First-principles data

[r2SCAN+rVV10] α-cristobalite SiO2(101) with a single-silanol density of 4.9 nm⁻², band of the antisymmetric Si-O stretch of O bonded to two Si (one mode per cell) at the reacting site before the step O-SiMe3* + WF6 → O-WF5* + SiMe3F (earlier: SiMe3(NMe2) binds at O-H and loses NMe2 as HNMe2), 1.6 nm² surface cell: average length of the bonds undergoing the stretching vibration = 1.626 Å, Cartesian force constant of the bonded pair projected onto the bond axis = 25.6 eV/Å²